When an ordered monolayer of the thiol C2H6S (R-SH → RS* + H*, R = ethyl, H* on a surface anion) on bare anatase TiO2(101) (3.45 molecules per nm², 2 per cell) is calculated with rev-vdW-DF2 (remark: not checked against measurements; protons moved, so the layer isn't quite the equation's product), the per-molecule reaction energy ΔE$_r$ (from the uncoated surface and gaseous reactant, ΔE$_r$ < 0 favorable) is -0.90 eV and the ΔE$_{rxn}$ per unit area (vs uncoated surface + gas, negative if exothermic) is -3.1 eV/nm². When the gas-phase ion-pair formation e⁻ + Mg(tBu)Cl → MgCl⁻ + tBu⁺ + e⁻ is calculated with CCSD(T)//ωB97X-D3(BJ) (remark: not checked against measurements), the 0 K thermochemical limit for the reaction is 7.36 eV. When an O vacancy near the interface of amorphous HfO2 on amorphous In2O3 (2.4 Å into the amorphous In2O3 from interface 1, total charge 0, reaction: the O vacancy + H2 → 2 H on its cations) is calculated with RPBE (remark: one path at one site in one model; a route with other bond changes is lower; may include a change elsewhere in the stack; not checked against measurements), the reverse activation energy is 1.22 eV. When an O atom (bonded to 1 In and 3 Zn at 1.89 to 2.29 Å) in InGaZnO$_4$ in the amorphous state (quenched sample no. 3, free of defects) is calculated with HSE06 on r²SCAN geometries (remark: such values missed their lab check; a learned potential made the glass), the C_Q (e²qQ/h) of ¹⁷O is 1.47 MHz. When C (Fd$\bar{3}$m, cubic) (stretched along [100] with all other stress components relaxed to a constant 4 GPa hydrostatic pressure, stress and strain in excess of their hydrostatic values) is calculated with RPBE, the true stress in tension at 1% strain is 10.2 GPa, the true stress in tension at 2.5% strain is 25.1 GPa, the true stress in tension at 5% strain is 49.0 GPa, the true stress in tension at 7.5% strain is 71.6 GPa, the true stress in tension at 10% strain is 92.6 GPa and the true stress in tension at 12.5% strain is 112.1 GPa. When S substituting for Sc at the Σ11 (113)[1-10] symmetric tilt grain boundary in L12 Al3Sc (0.9 solute atoms/nm²) is calculated with RPBE (remark: not checked against measurements), the segregation energy relative to the equivalent site in bulk Al$_3$Sc (negative if bound), most stable site is -1.43 eV. We ran r²SCAN+rVV10 on rescaled rev-vdW-DF2 geometries on Ru in place of one Ni atom 3.8 Å below the Ni-terminated δ-Ni2Si(100) surface (axes b < a < c) (remark: the same calculation in rev-vdW-DF2 missed its lab check on pure metals; the clean slab may be magnetic) and found that its formation energy of substitutional Ru on the Ni site, referenced to solid Ru and ferromagnetic solid Ni is 0.45 eV. We ran HSE06 on r²SCAN geometries on an In atom (bonded to 5 O; 3.87 Å from the defect) at an O vacancy holding one H (charge -1; as H on metal; the missing O was bonded to 4 In; nearest metals In at 2.1 Å, In at 2.3 Å, In at 2.3 Å, In at 2.6 Å and Ga at 3.1 Å) in indium gallium oxide (amorphous, 1 In per 1 Ga) (remark: such values missed their lab check, which had only other elements; a learned potential made the glass; it may ionize in a larger cell; metals trap two of the electrons, and in HSE06 such forms are almost never as stable as charge +1) and found that its ¹¹⁵In quadrupole coupling C_Q (eQV_zz/h) is -131 MHz.